DFT results

Within DFT-PBEsol, C14 Be2Fe in P63/mmc is found to have a DOS within ~0.4 eV of EF of 0.374 states/eV per atom, a DOS spin polarization near EF of -9.98 % and a maximum local spin moment of 1.874 μ_B.
Within DFT-PBEsol, YBi3Se4 in Pm-3m is found to have a DOS within ~0.4 eV of EF of 0.697 states/eV per atom.
Zr substituting for Hf (site 1 of 2) in Hf2VN3 in P-3m1 (8.33% Zr) was studied in DFT-PBEsol, where its DOS within ~0.4 eV of EF equals 0.481 states/eV per atom.
Within DFT-PBEsol, molybdenum substituting for hafnium in HfZr3CN3 in Pmmm (1 of 4 replaced) is found to have a DOS within ~0.4 eV of EF of 0.275 states/eV per atom.
WTiSe4 in Pmma was studied in rev-vdW-DF2, where its DOS within ~0.4 eV of EF equals 0.549 states/eV per atom.
Within PBE+D3(BJ), neutral interstitial copper in MgSnBi2 in R3m (supercell of 28 atoms) is found to have a DOS within ~0.4 eV of EF of 0.223 states/eV per atom.
Within DFT-PBEsol, carbon substituting for phosphorus in rock-salt indium phosphide (1 of 16 replaced) is found to have a DOS within ~0.4 eV of EF of 0.422 states/eV per atom.
Within DFT-PBE, Mn substituting for Mo in MoSi2 in Fmmm (under +0.75% of biaxial strain in the (110) plane, 1 in 9) is found to have a DOS within ~0.4 eV of EF of 0.191 states/eV per atom, a DOS spin polarization near EF of 18.48 %, a total magnetic moment per cell of 0.664 μ_B and a maximum local spin moment of 0.668 μ_B.
Within DFT-r2SCAN, neutral antisite tungsten on the molybdenum sublattice (next to 5 Ge and 5 Si) in ordered W0.25Mo0.75GeSi in P4mm (supercell of 24 atoms) is found to have a DOS within ~0.4 eV of EF of 0.145 states/eV per atom.
Within DFT (LDA), phosphorus substituting for nitrogen in tantalum nitride in P63/mmc (1 of 18 replaced) is found to have a DOS within ~0.4 eV of EF of 0.186 states/eV per atom.
A neutral Zr vacancy in Zr2TiN3 in P-3m1 (24-atom cell) was studied in WC, where its DOS within ~0.4 eV of EF equals 0.322 states/eV per atom.
Within DFT-PBEsol, YCrO4 in I41/a is found to have a DOS within ~0.4 eV of EF of 0.353 states/eV per atom, a DOS spin polarization near EF of 95.48 % and a maximum local spin moment of 0.748 μ_B.
Within WC, a neutral C vacancy (next to 1 Si and 3 W) in WSiC2 in P3m1 (36-atom cell) is found to have a DOS within ~0.4 eV of EF of 0.289 states/eV per atom.
Within GFN1-xTB (tight binding), neutral antisite niobium on the molybdenum sublattice (site 2 of 3) in NbMo3S7Se in P3m1 (supercell of 36 atoms) (remark: doubtful: it relaxed to a cell whose proportions differ from the given one's by over 8%) is found to have a DOS within ~0.4 eV of EF of 0.410 states/eV per atom.
Within DFT-PBE, a neutral aluminum vacancy (site 4 of 4) in NiCu2Al3 in P2/m (supercell of 24 atoms) is found to have a DOS within ~0.4 eV of EF of 0.270 states/eV per atom.
MoGeSi in I4mm was studied in TPSS, where its DOS within ~0.4 eV of EF equals 0.164 states/eV per atom.